compound  system  method  remark  Y 3d5/2 binding energy (referenced to the vacuum level of the adsorbate-free surface, calibrated to one measured line) [eV]
hydroxyl-terminated bixbyite Y2O3(111) with 3.1 bridging OH groups per square nanometer  surface Y atom (bonded to 5 O, and to O of the adsorbate; 1.5 Å below the adsorbate-free surface's top heavy atom) beside reacted acetylacetone (enol) (split into C5H7O2 (on Y) and H (on O)), surface concentration Γ = 0.52 nm⁻²  PBEsol ΔSCF on r2SCAN+rVV10 geometries  its lab check passed, but had no case like this; its calibration, in a metal, may not carry over; other products may be lower; less sure for a transition metal in a compound  160.22